Calculated properties

formula	space group	case	theory	result
FrTl2NbS4	I-42m	+1.6% uniaxial strain along [110]	r²SCAN	energy difference ΔE with respect to the unstrained lattice 0.103 meV atom⁻¹; σ (uniaxial, tension positive) 0.058 GPa
Cs2CdS2	Ibam, #72	(010) in-plane biaxial strain of +0.8%	MACE-MPA-0 (machine-learned potential)	energy difference ΔE with respect to the unstrained lattice 0.567 meV atom⁻¹; average in-plane normal stress (+ tensile, − compressive) 0.312 GPa
CdAlAsSe	R3m, #160	-3% (0001) biaxial strain, out-of-plane dimension fixed	SCAN	energy difference ΔE with respect to the unstrained lattice 21.51 meV atom⁻¹; average in-plane normal stress (+ tensile, − compressive) -4.728 GPa
Pb2Sn2SSe3	Pmm2, #25	+1.5% strain along [010], no Poisson relaxation	WC	energy difference ΔE with respect to the unstrained lattice 2.550 meV atom⁻¹; σ (uniaxial, tension positive) 1.954 GPa
cubic KTaO3	-	+2.4% strain along [001], no Poisson relaxation	GGA-PBEsol	energy difference ΔE with respect to the unstrained lattice 9.474 meV atom⁻¹; σ (uniaxial, tension positive) 9.572 GPa
K2NaInI4	P2/m, #10	+1.5% strain along [010], no Poisson relaxation	GGA-PBEsol	energy difference ΔE with respect to the unstrained lattice 0.613 meV atom⁻¹; σ (uniaxial, tension positive) 0.323 GPa
ScO2	C2/m	+3% uniaxial strain along [100], other dimensions held	BLYP	energy difference ΔE with respect to the unstrained lattice 8.873 meV atom⁻¹; σ (uniaxial, tension positive) 8.665 GPa
ordered MgS0.25Se0.75	Pm-3m, #221	+1.6% strain along [110], no Poisson relaxation	optPBE-vdW	energy difference ΔE with respect to the unstrained lattice 1.892 meV atom⁻¹; σ (uniaxial, tension positive) 1.897 GPa
TiO2-II	Pbcn, #60	ε_[010] = -1.2%, uniaxial	r²SCAN	energy difference ΔE with respect to the unstrained lattice 1.052 meV atom⁻¹; σ (uniaxial, tension positive) -2.758 GPa
ordered In0.25Ga0.75N	R3m, #160	under +1.5% shear between [1-100] and [11-20]	GFN1-xTB (tight binding)	energy difference ΔE with respect to the unstrained lattice 0.477 meV atom⁻¹; shearing stress 0.739 GPa
CaGaH5	P21, #4	(001) in-plane biaxial strain of +2%	GGA-PBEsol	energy difference ΔE with respect to the unstrained lattice 2.070 meV atom⁻¹; average in-plane normal stress (+ tensile, − compressive) 1.615 GPa
Sc4Se3STe2	C2, #5	(010) in-plane biaxial strain of +2%	PET-MAD-S 1.6+D3(BJ) (machine-learned potential)	energy difference ΔE with respect to the unstrained lattice 7.933 meV atom⁻¹; average in-plane normal stress (+ tensile, − compressive) 2.392 GPa